crystal  system  functional  remark  result
bare RuAl(110)  surface Ru atom (bonded to 6 Al and 4 Ru, and to N of the adsorbate; 0.3 Å above the adsorbate-free surface's top heavy atom; one of 2 alike) beside intact adsorbed Ti(NMe2)4, coverage 1.00 per nm²  RPBE ΔSCF on r2SCAN+rVV10 geometries  its lab check passed, but had no case like this; its calibration, in a metal, may not carry over  EB(Ru 3d5/2) (EF = 0, calibrated to one experimental line) 279.01 eV
pristine ruthenium (0001) substrate  surface Ru atom (bonded to H and 9 Ru, and to Si of the adsorbate; 0.1 Å above the adsorbate-free surface's top heavy atom; one of 3 alike) beside reacted SiH3(NiPr2) (split into C6H14NSi (on Ru) and 3 × H (on Ru)), coverage 0.99 × 10¹⁴ cm⁻²  r2SCAN ΔSCF on r2SCAN+rVV10 geometries  its lab check passed, but had no case like this; other products may be lower  EB(Ru 3d5/2) (EF = 0, calibrated to one experimental line) 279.63 eV; ruthenium 3d5/2 core-electron binding energy shift (ΔCEBE) from the same level in the substrate -0.37 eV; initial-state contribution to the substrate-referenced ruthenium 3d5/2 binding-energy shift -0.39 eV; core-hole screening contribution to the Ru 3d5/2 BE shift relative to the substrate signal 0.02 eV